Compound; System; Functional; Remark; Core-level B 1s binding energy (from the vacuum level of the adsorbate-free surface, calibrated to one measured line) [eV]
α-cristobalite SiO2(101) with 4.9 single silanols per nm²; "B atom (in BCl2; bonded to 2 Cl, and to O of the surface) of the adsorbed product of the step O-H* + BCl3 → O-BCl2* + HCl, coverage 0.61 per nm²"; HSE06 ΔSCF on r²SCAN+rVV10 geometries; "its lab check passed, but had no case like this; the product may have lower forms"; 199.24